{"formula": "interstitial O near the interface of SiO2 on Si0.75Ge0.25(001) strained to Si", "case": "8.5 Å into the Si0.75Ge0.25 from interface 1, bonded to 2 Si at charge 0", "xc": "TASK", "remark": "one site in one model; shallow levels aren't counted", "sole stable charge state within the Si₀.₇₅Ge₀.₂₅ band gap [e]": 0.00}